First-principles data

[PBEsol+SOC] MoAu5 (#10): density of states within about 0.4 eV of the Fermi level = 0.801 states/eV per atom, largest spin moment on one atom = 1.562 μB, largest orbital moment on one atom, in size = 0.031 μB
[LAK] Sn2GeSi9 (#156), uniaxial [0001] strain of +1.2%: density of states within about 0.4 eV of the Fermi level = 0.089 states/eV per atom, energy relative to the unstrained cell = 1.889 meV/atom, uniaxial stress, positive in tension = 2.184 GPa